Calculations on Ta4Mo5 (I4/mmm) with r2SCAN meta-GGA yield a V_zz at the Ta nucleus of -3.41 ×10²¹ V/m², an asymmetry parameter of the electric field gradient at Ta of 0.61, an unsigned quadrupole coupling constant (QCC) of Ta of 262 MHz and a position of the highest-frequency peak in the tantalum NQR spectrum of 53.8 MHz.

Calculations on elpasolite cesium lithium lanthanum chloride (Fm-3m, #225) with r2SCAN+rVV10 yield a V_zz at the Cs nucleus of 0.00 ×10²¹ V/m², a V_zz at the Li nucleus of 0.00 ×10²¹ V/m², a V_zz at the La nucleus of 0.00 ×10²¹ V/m², a V_zz at the Cl nucleus of 2.26 ×10²¹ V/m², an asymmetry parameter of the electric field gradient at Cl of 0.00 and an unsigned quadrupole coupling constant (QCC) of Cl of 4.47 MHz.

With r2SCAN+U, we obtain for triclinic Cr3Ca2O8 (P-1, #2) a V_zz at the Ca nucleus of -3.14 ×10²¹ V/m², an asymmetry parameter of the electric field gradient at Ca of 0.53, an unsigned quadrupole coupling constant (QCC) of Ca of 3.10 MHz and a position of the highest-frequency peak in the calcium NQR spectrum of 0.644 MHz.

With r2SCAN meta-GGA, we obtain for hexagonal AlHf6P2 (P-62m, #189) a V_zz at the Al nucleus of -2.04 ×10²¹ V/m², an asymmetry parameter of the electric field gradient at Al of 0.00, an unsigned quadrupole coupling constant (QCC) of Al of 7.25 MHz, a position of the highest-frequency peak in the aluminum NQR spectrum of 2.17 MHz, a V_zz at the P nucleus of 1.32 ×10²¹ V/m² and an asymmetry parameter of the electric field gradient at P of 0.00.

Calculations on tetragonal TaTi (P4/nmm, #129) with r2SCAN meta-GGA yield a V_zz at the Ti nucleus of 0.41 ×10²¹ V/m², an asymmetry parameter of the electric field gradient at Ti of 0.19, an unsigned quadrupole coupling constant (QCC) of Ti of 2.44 MHz, a position of the highest-frequency peak in the titanium NQR spectrum of 0.520 MHz, a V_zz at the Ta nucleus of -6.14 ×10²¹ V/m² and an asymmetry parameter of the electric field gradient at Ta of 0.17.

Calculations on triclinic Pu3CaRb2O12 (P-1, #2) with r2SCAN+U yield a V_zz at the Rb nucleus of -3.30 ×10²¹ V/m², an asymmetry parameter of the electric field gradient at Rb of 0.70, an unsigned quadrupole coupling constant (QCC) of Rb of 10.7 MHz, a position of the highest-frequency peak in the rubidium NQR spectrum of 5.75 MHz, a V_zz at the Ca nucleus of 3.64 ×10²¹ V/m² and an asymmetry parameter of the electric field gradient at Ca of 0.65.

With r2SCAN meta-GGA, we obtain for La2PdAu (P21/m) a V_zz at the Pd nucleus of 6.41 ×10²¹ V/m², an asymmetry parameter of the electric field gradient at Pd of 0.40, an unsigned quadrupole coupling constant (QCC) of Pd of 102 MHz and a position of the highest-frequency peak in the palladium NQR spectrum of 29.8 MHz.

With r2SCAN meta-GGA, we obtain for Ta14WRu (Cmmm) a V_zz at the W nucleus of 14.8 ×10²¹ V/m², an asymmetry parameter of the electric field gradient at W of 0.31, a V_zz at the Ru nucleus of -1.39 ×10²¹ V/m², an asymmetry parameter of the electric field gradient at Ru of 0.08, an unsigned quadrupole coupling constant (QCC) of Ru of 15.5 MHz and a position of the highest-frequency peak in the ruthenium NQR spectrum of 4.64 MHz.

With r2SCAN meta-GGA, we obtain for YCr2Si2 (I4/mmm) a V_zz at the Y nucleus of -2.15 ×10²¹ V/m², an asymmetry parameter of the electric field gradient at Y of 0.00, a V_zz at the Cr nucleus of 2.06 ×10²¹ V/m², an asymmetry parameter of the electric field gradient at Cr of 0.00, an unsigned quadrupole coupling constant (QCC) of Cr of 7.46 MHz and a position of the highest-frequency peak in the chromium NQR spectrum of 3.73 MHz.

With r2SCAN meta-GGA, we obtain for Hf2FeCo2 (Immm) a V_zz at the Hf nucleus of -8.91 ×10²¹ V/m², an asymmetry parameter of the electric field gradient at Hf of 0.16, an unsigned quadrupole coupling constant (QCC) of Hf of 726 MHz, a position of the highest-frequency peak in the hafnium NQR spectrum of 155 MHz, a V_zz at the Fe nucleus of 6.77 ×10²¹ V/m² and an asymmetry parameter of the electric field gradient at Fe of 0.73.

Calculations on orthorhombic IrRuNb14 (Cmmm, #65) with r2SCAN meta-GGA yield a V_zz at the Ru nucleus of 11.2 ×10²¹ V/m², an asymmetry parameter of the electric field gradient at Ru of 0.31, an unsigned quadrupole coupling constant (QCC) of Ru of 124 MHz and a position of the highest-frequency peak in the ruthenium NQR spectrum of 36.6 MHz.

Calculations on hexagonal Sn5RhLa3 (P-62m, #189) with r2SCAN meta-GGA yield a V_zz at the La nucleus of 2.10 ×10²¹ V/m², an asymmetry parameter of the electric field gradient at La of 0.23, an unsigned quadrupole coupling constant (QCC) of La of 10.5 MHz, a position of the highest-frequency peak in the lanthanum NQR spectrum of 2.23 MHz, a V_zz at the Rh nucleus of 1.03 ×10²¹ V/m² and an asymmetry parameter of the electric field gradient at Rh of 0.00.

With r2SCAN meta-GGA, we obtain for hexagonal RhMg2Ge (P63/mmc, #194) a V_zz at the Ge nucleus of 16.9 ×10²¹ V/m², an asymmetry parameter of the electric field gradient at Ge of 0.00, an unsigned quadrupole coupling constant (QCC) of Ge of 80.3 MHz and a position of the highest-frequency peak in the germanium NQR spectrum of 13.4 MHz.

Calculations on monoclinic Mo4Ti2Ge3C3 (C2/c, #15) with r2SCAN meta-GGA yield a V_zz at the Ti nucleus of 0.50 ×10²¹ V/m², an asymmetry parameter of the electric field gradient at Ti of 0.93, an unsigned quadrupole coupling constant (QCC) of Ti of 3.01 MHz and a position of the highest-frequency peak in the titanium NQR spectrum of 0.585 MHz.

With r2SCAN meta-GGA, we obtain for PrCdGa (P-62m) a V_zz at the Cd nucleus of -3.61 ×10²¹ V/m² and an asymmetry parameter of the electric field gradient at Cd of 0.71.

Calculations on rhombohedral SiAsPo3 (R-3, #148) with r2SCAN+rVV10 yield a V_zz at the Po nucleus of 57.6 ×10²¹ V/m² and an asymmetry parameter of the electric field gradient at Po of 0.19.

With r2SCAN meta-GGA, we obtain for monoclinic In3Ir2MgCa2 (Cm, #8) a V_zz at the Mg nucleus of 1.59 ×10²¹ V/m², an asymmetry parameter of the electric field gradient at Mg of 0.44, an unsigned quadrupole coupling constant (QCC) of Mg of 7.65 MHz and a position of the highest-frequency peak in the magnesium NQR spectrum of 2.22 MHz.

With r2SCAN meta-GGA, we obtain for Pd13Sb2 (P-1) a V_zz at the Sb nucleus of -5.21 ×10²¹ V/m², an asymmetry parameter of the electric field gradient at Sb of 0.92, an unsigned quadrupole coupling constant (QCC) of Sb of 68.5 MHz and a position of the highest-frequency peak in the antimony NQR spectrum of 18.4 MHz.

Calculations on tetragonal AlIn3Zn4Sr2 (P-4m2, #115) with r2SCAN meta-GGA yield a V_zz at the Sr nucleus of 2.22 ×10²¹ V/m², an asymmetry parameter of the electric field gradient at Sr of 0.14, an unsigned quadrupole coupling constant (QCC) of Sr of 16.4 MHz, a position of the highest-frequency peak in the strontium NQR spectrum of 2.73 MHz, a V_zz at the Al nucleus of -1.59 ×10²¹ V/m² and an asymmetry parameter of the electric field gradient at Al of 0.00.

Calculations on La2NiSn3 (Pmm2) with r2SCAN meta-GGA yield a V_zz at the Ni nucleus of -2.84 ×10²¹ V/m², an asymmetry parameter of the electric field gradient at Ni of 0.18, an unsigned quadrupole coupling constant (QCC) of Ni of 11.1 MHz and a position of the highest-frequency peak in the nickel NQR spectrum of 5.60 MHz.

Calculations on hexagonal TiZrCSe (P-6m2, #187) with r2SCAN meta-GGA yield a V_zz at the Zr nucleus of 2.05 ×10²¹ V/m², an asymmetry parameter of the electric field gradient at Zr of 0.00, an unsigned quadrupole coupling constant (QCC) of Zr of 8.74 MHz, a position of the highest-frequency peak in the zirconium NQR spectrum of 2.62 MHz, a V_zz at the Ti nucleus of 0.72 ×10²¹ V/m² and an asymmetry parameter of the electric field gradient at Ti of 0.00.

With r2SCAN meta-GGA, we obtain for ZnMn4N3 (P63/mmc) a V_zz at the Zn nucleus of -5.79 ×10²¹ V/m², an asymmetry parameter of the electric field gradient at Zn of 0.04, an unsigned quadrupole coupling constant (QCC) of Zn of 17.1 MHz and a position of the highest-frequency peak in the zinc NQR spectrum of 5.12 MHz.

With r2SCAN meta-GGA, we obtain for tetragonal MnCeSi (P4/nmm, #129) a V_zz at the Mn nucleus of -0.51 ×10²¹ V/m², an asymmetry parameter of the electric field gradient at Mn of 0.57, an unsigned quadrupole coupling constant (QCC) of Mn of 4.11 MHz, a position of the highest-frequency peak in the manganese NQR spectrum of 1.17 MHz, a V_zz at the Si nucleus of 0.93 ×10²¹ V/m² and an asymmetry parameter of the electric field gradient at Si of 0.05.

Calculations on orthorhombic PdRu6Ta5 (Immm, #71) with r2SCAN meta-GGA yield a V_zz at the Pd nucleus of 2.91 ×10²¹ V/m², an asymmetry parameter of the electric field gradient at Pd of 0.44, an unsigned quadrupole coupling constant (QCC) of Pd of 46.5 MHz and a position of the highest-frequency peak in the palladium NQR spectrum of 13.5 MHz.